DFT results

Crystal & Space group & Theory & Energy of formation [eV/atom] \\
\hline
Ru$_3$Ge & P6$_3$/mmc & DFT-HSE06 & 0.10 \\